First-principles data

3C-SiC (F-43m)
functional: DFT (LDA)
relative total energy (P3m1 phase taken as zero): -0.21 meV/atom